Computed values

- InN [F-43m, cubic]: GGA-PBE formation energy from the elements 0.11 eV atom⁻¹; vs observed: InN (wurtzite, P63mc): formation enthalpy = -4.6 kcal/mol, or -0.0997 eV/atom (298 K)
- ZrNb7N8 [C2/m, monoclinic], under biaxial strain of -1% in the (010) plane: GGA-PBE maximum first-shell bond length around nitrogen 2.317 Å, lattice strain perpendicular to the (010) planes 0.907 %
- Zr3SiO8 [P2/m, monoclinic], P = 10 GPa: GGA-PBEsol calculated minimum direct band gap 2.787 eV
- Ni5AuSn2 [Amm2, orthorhombic]: PET-OMat-S (machine-learned potential) bulk modulus 155 GPa